First-principles data

[rev-vdW-DF2] elementary step cyclo[C(C(C)(CH3))CCC(CH2)CHCH]* + O* -> cyclo[C(C(C)(CH3))CCC(CH)CHCH]* + OH* on the Ru(0001) surface: dTS(C-H), breaking bond = 1.44 Å, transition-state H–O distance for the bond being formed = 1.19 Å, modulus of the imaginary harmonic frequency of the transition structure on a rigid slab = 1386 cm-1, net charge on the adsorbate at the saddle point (Bader partitioning) = -1.75 e, ΔE_ZPE‡ for the forward reaction = -0.16 eV